DFT results

r²SCAN predicts that an In atom (with a share of the trapped electrons; neighbours O at 2.07, 2.10, 2.13 and 2.15 Å; nearest metal In at 3.05 Å; 4.56 Å from the defect) at interstitial H (charge -1; as a hydroxyl; nearest metals Ga at 2.4 Å, Ga at 2.5 Å, Zn at 2.5 Å, Zn at 2.7 Å and In at 2.9 Å) in a-InGaZnO4 at a low density of 5.53 g/cm³ (remark: such values missed their lab check, which had only other elements; a learned potential made the glass; metals trap two of the electrons, and in HSE06 such forms are almost never as stable as charge +1; includes a lasting rearrangement of the glass; the sign means little, as η is near 1) has a quadrupole coupling C_Q of ¹¹⁵In of -110 MHz and a field-gradient asymmetry η of 0.91.